Computed values

a regular Si-Si bond near the interface of SiO2 on relaxed Si0.25Ge0.75(001), 0.4 Å into the Si0.25Ge0.75 from interface 1, at a site bonded to 1 Ge + 1 O + 2 Si; TASK (remark: one site in one model; shallow levels aren't counted); defect charge q stable over the whole Si0.25Ge0.75 bandgap: 0.00 e